Compound	Symmetry	Case	Method	Remark	Result
tetragonal CaLa4Zn5(110) slab	P4/mmm, tetragonal	5.2 Å thick	r²SCAN	-	mean density of states in a window of roughly ±0.2 eV centred on EF 1.202 states/eV per atom
rhombohedral Cd2Zn3STe4(11-20) slab	R3m, rhombohedral	6.5 Å thick	LDA	doubtful: it includes the strain energy of another functional's geometry	specific surface energy 0.32 J/m²
rhombohedral Mg2YCu2Ge2	R-3m, rhombohedral	antimony-on-germanium substitution (Sb_{Ge}), site fraction 1/8	r²SCAN	-	ΔE_sub 0.49 eV
monoclinic Ca2Au3Sn2	C2/m, monoclinic	-	r2SCAN+SOC	-	mean density of states in a window of roughly ±0.4 eV centred on EF 0.299 states/eV per atom